We ran MACE-MPA-0 (machine-learned potential) on rhombohedral calcium magnesium oxide CaMgO4 (R-3, No. 148) (P-1 ordering, 50% unlike pairs) and found that its incompressibility is 106 GPa.